Computed values

crystal	space group	lab value	functional	E_form [eV/atom]
RbThSe2Cl	P21/m	-	r2SCAN+rVV10	-2.07
rhombohedral Cs2Rb2BeSb2	#166	-	r2SCAN+rVV10	-0.50
Hf6FeZn5	Immm	-	r2SCAN	-0.21
monoclinic TlMnFe2Br8	#8	-	r2SCAN+U+rVV10	-0.84
orthorhombic BaPd3In5	#63	-	r2SCAN	-0.56
Sc6PtGa5	Cmmm	-	r2SCAN	-0.74
rhombohedral Cr2W3O12	#148	-	r2SCAN+U	-2.22
monoclinic LaAlO3	#14	La2Al2O6 (R-3c): formation enthalpy -3588 kJ/mol (298 K)	r2SCAN	-3.52
cubic Cs2RbWF6	#225	-	r2SCAN+U	-2.89
monoclinic Ag2Cu(SeO3)2	#12	-	r2SCAN+rVV10	-0.64
hexagonal Fe4Pd5	#193	-	r2SCAN	-0.06
orthorhombic Ca2CrO4	#33	-	r2SCAN+U	-2.82
trigonal Pb3Mn5V2O16	#164	-	r2SCAN+U	-2.00
BaRhIrSn2	P4/nmm	-	r2SCAN	-0.58
CsTmMnTe3	Cmcm	-	r2SCAN+rVV10	-1.32
tetragonal Cs2TlPaF8	#119	-	r2SCAN	-3.44
monoclinic PtGa2I4Br4	#12	-	r2SCAN+rVV10	-0.61
tetragonal LiZrP	#139	-	r2SCAN	-1.12
SrCa2CuF8	P-1	-	r2SCAN+U	-3.62
rhombohedral Ti5Sn2C3	#166	-	r2SCAN	-0.85
monoclinic PrDyYb2S6	#11	-	r2SCAN+rVV10	-2.26
triclinic CsTl2(CO3)2	#2	-	r2SCAN	-1.36
tetragonal Tl3BeCl5	#140	-	r2SCAN+rVV10	-1.42
monoclinic Na3Pr2SmSe6	#12	-	r2SCAN+rVV10	-1.96
tetragonal YFe4Al8	#139	-	r2SCAN	-0.38
trigonal V4Cr3Fe2	#164	-	r2SCAN	-0.02
trigonal ZnNiCoF6	#163	-	r2SCAN+U	-2.39
trigonal BaBiPuO6	#163	-	r2SCAN	-2.30
rhombohedral Ca2Ni6SiC	#166	-	r2SCAN	-0.30
monoclinic MnAu6Zn	#12	-	r2SCAN	-0.17
K3Li2AlF9	P-3m1	-	r2SCAN	-3.13
CoNi2PdAl4	R-3m	-	r2SCAN	-0.66